First-principles data

amorphous indium-zinc oxide (1:2 In:Zn), O atom (bonded to 1 In and 2 Zn; 3.15 Å from the defect) at interstitial H (charge -1; as a hydroxyl; nearest metals Zn at 2.5 Å, Zn at 2.6 Å, Zn at 2.6 Å, In at 2.7 Å and In at 2.7 Å) by LAK on r2SCAN geometries (remark: such values missed their lab check; a learned potential made the glass; it may ionize in a larger cell; metals trap two of the electrons, and in HSE06 such forms are almost never as stable as charge +1; includes a lasting rearrangement of the glass) → ¹⁷O quadrupole coupling C_Q (eQV_zz/h) 4.44 MHz
Zn diffusion along the coincidence interface of Cu(111) with Ti(0001), matched at 4:3 surface cells, rotated by 30°, Ti strained by -0.6% and -0.6% by RPBE (remark: the same calculation in r2SCAN missed its lab check; an idealized interface; may depend on the cell's width) → change in diffusion activation energy from bulk to boundary (direction of lowest activation energy) -0.36 eV, activation enthalpy of s·δ·D$_{gb}$ relative to volume diffusion, lowest-energy direction -0.39 eV
intermediate formed en route from PtCl2(CO)2 and SiHCl3 to Pt(SiCl3)Cl(CO)2 and HCl in the gas phase, singlet, whose only reacting bonds are the old Pt-Cl and the new Pt-Si by ωB97M-V//ωB97X-D3(BJ) (remark: not checked against measurements) → ΔH_298 with respect to the isolated reactants 27.3 kJ/mol
bare ZrN(100) following hydrogen adsorption, 19.1 × 10¹⁴ cm⁻² H added, removal of one surface atom as NH3(g), 0.84 nm² surface cell by r2SCAN+rVV10 (remark: not checked against measurements; a rebuilt layer, which a real surface needn't reach; an upper bound) → ΔE$_{removal}$ at the most favorable site found, with any ligands drawn from the surface 1.55 eV
reaction 7 Al(C2H5)3(g) + ZrCl4(g) → ZrAl3(s) + 4 Al(C2H5)2Cl(g) + 13 C2H4(g) + 13/2 H2(g) by rev-vdW-DF2 (remark: this method missed its lab check, putting depositions too far uphill) → reaction energy from total electronic energies 10.20 eV, free energy of reaction, ΔG$_r$, at 200 °C and a partial pressure of 1 bar for each gas -0.98 eV, free energy of reaction, ΔG$_r$, at 300 °C and a partial pressure of 1 bar for each gas -2.94 eV, free energy of reaction, ΔG$_r$, at 400 °C and a partial pressure of 1 bar for each gas -4.88 eV
cubic gallium monoarsenide, S$_{As}$-N$_{As}$ complex, charge +1, atom: S with 4 Ga at 2.46 to 2.62 Å, part of the defect by HSE06 ΔSCF on r2SCAN geometries (remark: such values missed their lab check, which had only other elements; one k-point can split like atoms by about 0.3 eV) → S 2p core-level shift with respect to S_As in the +1 charge state -0.12 eV
hafnium zirconate [No. 7], Ta$_{Hf}$-C$_{O}$ complex, alloy with ordered site occupancies, energetically preferred defect structure taken separately for each charge by HSE06 hybrid DFT (remark: not checked against measurements) → E$_f$(strained) − E$_f$(unstrained) for q = -1 at E$_F$ = E$_{VBM}$, hydrostatic ΔV/V$_0$ = -1.5% 60 meV, E$_f$(strained) − E$_f$(unstrained) for q = -1 at E$_F$ = E$_{VBM}$, hydrostatic ΔV/V$_0$ = +1.5% -56 meV, ΔE$_{form}$ (-2% biaxial strain, (001) plane, q = -1, E$_F$ at VBM) 43 meV, ΔE$_{form}$ (+2% biaxial strain, (001) plane, q = -1, E$_F$ at VBM) -81 meV, strain-induced shift in formation energy for charge state q = -1 with E$_F$ at the valence band maximum, uniaxial stress along [100], ε = -1% -9 meV, strain-induced shift in formation energy for charge state q = -1 with E$_F$ at the valence band maximum, uniaxial stress along [100], ε = +1% 5 meV
SiH$_3$Cl(a) → SiH$_2$Cl(a) + H(a) on Si-terminated TaSi$_2$(10$\bar{1}$2) predosed to a coverage of 7.9 Br atoms/nm², surface cell area 1.53 nm² by harmonic transition-state theory on optB88-vdW//rev-vdW-DF2 (remark: the same calculation in rev-vdW-DF2 missed its lab check on clean surfaces' barriers; the surface itself rearranges; an adsorbed state may be short-lived; the layer has a lower arrangement that the search missed; may include a further rebuilding of the surface) → log10(k$_1$/s⁻¹), forward step, T = 200 °C -2.8, log10(k$_1$/s⁻¹), forward step, T = 300 °C -0.5, log10(k$_1$/s⁻¹), forward step, T = 400 °C 1.2
bare β-Si3N4(0001), Si atom (bonded to 3 H and N; one of 3 alike) of intact adsorbed trisilylamine, coverage 0.67 per nm² by HSE06 ΔSCF on r2SCAN+rVV10 geometries (remark: not checked against measurements; the surface is metastable, as it has a lower form; at best metastable, as a reacted form is lower) → Si 2p3/2 XPS chemical shift vs. the Si atom bonded to 3 H and N in the free SiH$_3$(NSi$_2$H$_6$) molecule 0.71 eV
2H-MoSe$_2$ (P63/mmc) substitutionally doped with iron to 6.7×10²⁰ cm⁻³ (4.17% of the molybdenum sites), bulk, supercell with neutral dopants, fixed undoped r2SCAN+rVV10 lattice, Wyckoff site symmetry mm2, spin-orbit coupling omitted by r2SCAN on r2SCAN+rVV10 geometries (remark: not checked against measurements; another form is close in energy, and other methods may prefer it) → theoretical mean energy of the minority-spin Fe d level in the gap (above the valence band edge) 0.960 eV, theoretical bottom of the minority-spin Fe d level in the gap (above the valence band edge) 0.63 eV, theoretical top of the minority-spin Fe d level in the gap (above the valence band edge) 1.10 eV, filling of the minority-spin Fe d level in the gap 0.0 %, share on Fe of the minority-spin Fe d level in the gap 44 %
the (11-21)[1-100] symmetric tilt grain boundary in hcp Ti, pulled along its normal at 0 K with the lateral lattice held, 36-site bicrystal 5.1 Å across at its narrowest with boundaries 13 Å apart, 520 eV cutoff, strain counted from the clean bicrystal's length, tension positive by RPBE (remark: a lower structure of the boundary may exist; the cell's two boundaries interact) → normal stress at 18% strain 14.6 GPa, normal stress at 21% strain 15.5 GPa, normal stress at 24% strain 16.0 GPa, normal stress at 25.5% strain 16.2 GPa, normal stress at 26.25% strain 15.0 GPa, normal stress at 27% strain 15.2 GPa
IGZO [No. 160], Sr$_{Zn}$, ordered model, charge q = 0, n$_{def}$ = 1×10²⁰ cm⁻³ by HSE06 (partly with r2SCAN force constants) + T-matrix and Boltzmann transport (remark: the same calculation in r2SCAN missed its lab check; the real, disordered material conducts heat much less well) → mean rate of pure mass-difference scattering of phonons by defects at 0.5 THz 0.00059 ns⁻¹, mean rate of pure mass-difference scattering of phonons by defects at 1 THz 0.011 ns⁻¹, mean rate of pure mass-difference scattering of phonons by defects at 1.5 THz 0.068 ns⁻¹, mean rate of pure mass-difference scattering of phonons by defects at 2 THz 0.29 ns⁻¹, mean rate of pure mass-difference scattering of phonons by defects at 3 THz 3.8 ns⁻¹, mean rate of pure mass-difference scattering of phonons by defects at 4 THz 14 ns⁻¹
gaseous Sc(SMe)3, name: tris(methanethiolato)scandium by binary-encounter-Bethe (BEB) theory on Hartree-Fock orbitals with an ωB97M-V threshold (remark: not checked against measurements) → σ$_{ion}$ (total, electron impact, 10 eV) 0.798 Å², σ$_{ion}$ (total, electron impact, 12 eV) 2.75 Å², σ$_{ion}$ (total, electron impact, 15 eV) 6.00 Å², σ$_{ion}$ (total, electron impact, 20 eV) 11.4 Å², σ$_{ion}$ (total, electron impact, 30 eV) 18.3 Å², σ$_{ion}$ (total, electron impact, 50 eV) 23.3 Å²
Ir(111) (clean), band of the skeletal bend at N bonded to two C and two Ir (mixed with the rock of CH3 bonded to N; the highest in wavenumber of 3 such; one mode per cell) at the reacting site after the step Ti(NMe2)4 → Ti(NMe2)3* + NMe2*, cell area 1.0 nm² by rev-vdW-DF2 (remark: not checked against measurements; the product may have lower forms) → per-cell infrared absorption intensity for light polarized normal to the surface 0.8 km/mol
first intermediate of In-O bond rupture in InF$_2$(H$_2$O)-OIn(OH)$_2$(H$_2$O) (cluster representation of In$_2$O$_3$) by H$_2$O$_2$ with an intact O-O bond, in water, 3 further explicit waters, etchant at 1 mol/L, a path on which the metal first binds the new group; at this point: with the bond whole and a new group other than water on the metal by B3LYP-D4/C-PCM → In-O bond distance (bond to the leaving group) 2.166 angstrom
Co(0001) (clean surface), surface Co atom (bonded to 9 Co, and to C and 2 Co of the adsorbate; 0.1 Å above the adsorbate-free surface's top heavy atom) beside the adsorbed product of the step CCTBA → CO* + C11H10Co2O5* (CCTBA dissociates at its Co-C bond), surface coverage 1.19 nm⁻² by PBEsol ΔSCF on r2SCAN+rVV10 geometries (remark: its lab check passed, but had no case like this; the product may have lower forms; about the mean of a spin-split line) → binding energy offset of the cobalt 2p3/2 photoemission peak from the substrate's own peak -0.07 eV
bare (010) β-Ga$_2$O$_3$, surface O atom (bonded to H and 2 Ga; level with the adsorbate-free surface's top heavy atom) beside the adsorbed product of the step H2O → OH* + H* (H2O dissociates at a bond to H), surface coverage 0.73 nm⁻² by HSE06 ΔSCF on r2SCAN+rVV10 geometries (remark: its lab check passed, but had no case like this; the surface is metastable, as it has a lower form; the product may have lower forms) → O 1s core-level binding energy (CLBE, from the surface's pre-adsorption vacuum level, aligned to one measured peak) 538.61 eV, binding energy offset of the oxygen 1s photoemission peak from the substrate's own peak 2.32 eV
diffusion of the Al self-interstitial along the coincidence interface of IrAl(110) with Ta-terminated WC-type TaN(0001), 9:16 coincidence cell, rotation angle 5.9°, TaN strained by -0.4% and -4.2% by RPBE (remark: the same calculation in r2SCAN missed its lab check; an idealized interface) → migration barrier in the easiest direction minus the bulk's, plus the segregation energy -2.27 eV
amorphous InGaZnO_x (In/Ga/Zn molar ratio 1/4/1), Zn atom (bonded to 5 O at 1.89 to 2.34 Å), quenched, defect-free, sample ID 5 by r2SCAN meta-GGA (remark: such values missed their lab check; a learned potential made the glass) → ⁶⁷Zn NMR quadrupolar coupling parameter C_Q -27.0 MHz, electric-field-gradient (EFG) asymmetry η 0.77
Al$_2$Sc [No. 227], free-standing (100) nanofilm (thickness 0.5 nm), 5-layer slab, both surfaces Al-terminated, T = 300 K, transport along the higher-conductance in-plane <110> direction by PBEsol on rescaled r2SCAN geometries (remark: not checked against measurements) → conductance per unit width in the ballistic limit (Fermi energy shifted by -0.2 eV) 3.70 G₀/nm, conductance per unit width in the ballistic limit (Fermi energy shifted by -0.1 eV) 3.51 G₀/nm, conductance per unit width in the ballistic limit (Fermi energy shifted by +0.1 eV) 2.72 G₀/nm, conductance per unit width in the ballistic limit (Fermi energy shifted by +0.2 eV) 2.73 G₀/nm
N vacancy with 2 F atoms added near the interface between Al$_2$O$_3$ and Al$_{0.25}$Ga$_{0.75}$N(0001), Al$_2$O$_3$/Al$_{0.25}$Ga$_{0.75}$N interface 1, gallium-polar (0001) orientation of the Al$_{0.25}$Ga$_{0.75}$N, 1.5 Å into the Al$_{0.25}$Ga$_{0.75}$N by HSE06 hybrid DFT (remark: one site in one model) → net spin polarization N↑ − N↓ in charge state +1 0.00 Bohr magnetons
gaseous MgCl(NiPr2), name: chloro(diisopropylamido)magnesium by G0W0@ωB97X-D3(BJ)//ωB97X-D3(BJ) → BE of occupied level 1 (levels counted from the highest, degeneracies grouped) 7.8 eV
reaction Hf(HN(CH3)2)(N(CH3)2)2CpN* → Hf(N(CH3)2)2CpN* + HN(CH3)2* on Hf/N-terminated HfN(100) by harmonic transition-state theory on optB88-vdW//rev-vdW-DF2 (remark: the same calculation in rev-vdW-DF2 missed its lab check on barriers; the barrier may be far too high, as the path may not begin at the reactant's lowest pose) → log10(k$_1$/s⁻¹), forward step, T = 200 °C 3.8, log10(k$_1$/s⁻¹), forward step, T = 300 °C 5.7, log10(k$_1$/s⁻¹), forward step, T = 400 °C 7.1, log10 of the backward rate constant in site⁻¹ s⁻¹ at 300 °C and unit coverages 2.6
initially adsorbate-free p(2×2) asymmetric-dimer Si(100) slab with F added at an areal density of 13.5 nm⁻², one impact of a neutral 25 eV H atom, incident at 90° to the surface plane, undeflected path 0.72 Å from F and 1.81 Å from Si, respectively 1.0 Å above and 0.2 Å below the highest host atom, depth positive below that atom, target temperature 0 K by r2SCAN molecular dynamics (remark: one trajectory, not a mean) → distance from the projectile to the nearest atom at 44.7 fs 3.02 angstrom